Computed values

Calculations on ReLa₂LiO₆ [P2₁/c] with HSE06 yield a theoretical E_g of 1.42 eV.

With PET-OMat-S (machine-learned potential), we obtain for a (100) slab of YLaBC₂ [I4mm] (film thickness 7.5 Å) (remark: doubtful: the cells may differ in a second way, such as a distortion that only some of them made, so their differences needn't come from the stated change) a surface formation energy of 1.04 J m-2.

With r2SCAN+SOC, we obtain for a Sn_V center in Cr₄V₃ [R3̄] (substituted fraction x = 1/12) (remark: doubtful: it includes the strain energy of another functional's geometry) a substitutional energy of 1.42 eV.

With LDA, we obtain for the (100) surface of ScZr2Co [Pnma] (12.3 Å film) (remark: doubtful: it includes the strain energy of another functional's geometry) a surface formation energy of 2.04 J m-2.